| crystal | space group | functional | result |
|---|---|---|---|
| Ruddlesden-Popper Sr3Mo2O7 | I4/mmm | r²SCAN, with independent particles | optical constant k of the film at 193 nm 0.76; real part of the film's complex refractive index at 193 nm 2.18; thickness giving an optical density (OD) of 3 at a wavelength of 193 nm 137 nm |
| Ruddlesden–Popper Ba<sub>3</sub>Zr<sub>2</sub>O<sub>7</sub> | - | r²SCAN with the gap of HSE06, with independent particles | optical constant k of the film at 193 nm 0.61; real part of the film's complex refractive index at 193 nm 2.69 |
| NaNi2Ge | P63/mmc | r²SCAN, with independent particles | optical constant k of the film at 193 nm 1.25; real part of the film's complex refractive index at 193 nm 1.60 |